Simulation summary

formula	symmetry	case	method	result
Na2HCl	R-3m, #166	+1% (10-10) biaxial strain	PET-OMat-S+D3(BJ) (machine-learned potential)	average volume per atom 18.1 Å³/atom
Ca2P	R-3m	-	PBE+D3(BJ)	lowest optical phonon frequency at Γ (imaginary shown as negative) 159.1 1/cm